First-principles data

With revPBE, we obtain for TiNb$_2$N$_3$ (space group P4/mmm, No. 123) (remark: doubtful: it includes the strain energy of another functional's geometry) an E$_{form}$ of -1.27 eV atom⁻¹.

With GGA-PBE, we obtain for Ir$_2$Co$_3$ (space group Immm, No. 71) (-1.5% (001) biaxial strain) a net magnetization of 0.94 μB per atom.

Calculations on Co$_4$NiSi$_{10}$ (space group Immm, No. 71) (at 4 GPa) with r²SCAN yield a calculated VBM–CBM gap of 0.00 eV.

With GGA-PBEsol, we obtain for ScAlIn$_2$O$_6$ (space group R3, No. 146) (under uniaxial strain of -1.5% in the [0001] direction) (remark: doubtful) a hole eff. mass (directional harmonic avg.) of 3.055 m_e.

With MACE-MPA-0 (machine-learned potential), we obtain for SnZn$_2$O$_3$ (space group P3m1, No. 156) a V/N of 14.3 Å³ per atom.

With CHGNet 0.3.0+D3(BJ) (machine-learned potential), we obtain for Zn$_2$SSe (space group R3m, No. 160) a polycrystalline shear modulus in the Voigt-Reuss-Hill approximation of 14.76 GPa, a Young's modulus (Voigt–Reuss–Hill average) of 41.85 GPa, a C$_{11}$ of 107.0 GPa, a C$_{12}$ of 69.23 GPa, a C$_{13}$ of 73.13 GPa and a C$_{33}$ of 121.4 GPa.

With PBE+D3, we obtain for Ga$_2$TeSe (space group R3m, No. 160) a bulk modulus B$_0$ of 27 GPa.

Calculations on MgSnZn2O4 (space group P-42m) (-1.6% uniaxial strain along [001]) with PBE+D3 yield a calculated minimum vertical band gap of 0.903 eV.

With PET-OMat-S (machine-learned potential), we obtain for In$_3$NPAs (space group P3m1, No. 156) a C$_{44}$ of 24.39 GPa.

Calculations on NaHV2O6 (space group R3) with vdW-DF-C09 yield an E$_{form}$ of -2.17 eV atom⁻¹.

Calculations on SiGeC$_{14}$ (space group Imm2, No. 44) (+1.5% (001) biaxial strain) with GGA-PBE yield a V/N of 7.3 Å³ per atom.

Calculations on Cs$_2$AuSbI$_6$ (space group P4/mmm, No. 123) with MACE-MPA-0 (machine-learned potential) yield a C$_{44}$ of 5.37 GPa, a Hill-averaged Poisson ratio of 0.299, a polycrystalline longitudinal sound velocity of 2.257 km s⁻¹, a transverse wave speed c$_T$ in a polycrystalline solid of 1.209 km s⁻¹ and a Debye temperature Θ$_D$ from the average sound velocity of 112.7 K.

With r²SCAN, we obtain for InGaPAs (space group R3m, No. 160) a calculated VBM–CBM gap of 0.31 eV.

With r²SCAN, we obtain for SbB$_2$As$_3$ (space group Cmc2$_1$, No. 36) (at 16 GPa) a V/N of 15.9 Å³ per atom.

Calculations on SnGePb$_6$ (space group P$\bar{4}$2m, No. 111) (-0.75% (001) biaxial strain) with PET-MAD-S 1.6 (machine-learned potential) yield a V/N of 38.0 Å³ per atom.

With SevenNet-0 (machine-learned potential), we obtain for Ca3GeP (space group Pm-3m) a polycrystalline longitudinal sound velocity of 5.461 km s⁻¹, a transverse wave speed c$_T$ in a polycrystalline solid of 3.083 km s⁻¹ and a Debye temperature Θ$_D$ from the average sound velocity of 324.4 K.

With SevenNet-l3i5 (machine-learned potential), we obtain for BaCaHf$_2$O$_6$ (space group Pmm2, No. 25) (remark: without LO-TO splitting) a highest-frequency Γ mode without LO–TO splitting of 786 cm-1.

Calculations on HfSi$_6$C$_7$ (space group R3m, No. 160) with r²SCAN yield an electron effective mass of 1.06 m_e.

Calculations on AuSbPCl (space group P3m1, No. 156) with PBE+D3(BJ) yield a V/N of 23.9 Å³ per atom.

With GGA-PBEsol, we obtain for Al$_3$PAs$_2$ (space group Imm2, No. 44) a static relative permittivity of 11.2.

With GGA-PBEsol, we obtain for PbBi$_2$Te$_4$ (space group I$\bar{4}$m2, No. 119) (remark: doubtful: it includes the strain energy of another functional's geometry) an E$_{form}$ of -0.11 eV atom⁻¹. In the lab, PbBi2Te4 (R-3m) shows a formation enthalpy of -150 kJ/mol, or -0.222 eV/atom.

Calculations on HfCo2 (space group Fd-3m) with CHGNet 0.3.0 (machine-learned potential) yield a polycrystalline longitudinal sound velocity of 4.191 km s⁻¹, a transverse wave speed c$_T$ in a polycrystalline solid of 1.662 km s⁻¹ and a Debye temperature Θ$_D$ from the average sound velocity of 235.5 K. When HfCo2 (Fd-3m) is measured, the Debye temperature is 368 K (from elastic constants).

Calculations on CoNi$_3$Si$_8$ (space group Cmmm, No. 65) (-0.5% (001) biaxial strain) with GGA-PBEsol yield a DOS within ~0.4 eV of E$_F$ of 0.192 states/eV per atom, a strain-induced change in total energy of 0.674 meV atom⁻¹ and a mean in-plane normal stress in the tension-positive convention of -1.654 GPa.

Calculations on ZnB₄Ge (space group Pmmm) with SevenNet-0 (machine-learned potential) (remark: doubtful: it relaxed to a cell whose proportions differ from the given one's by over 8%) yield a V/N of 10.3 Å³ per atom.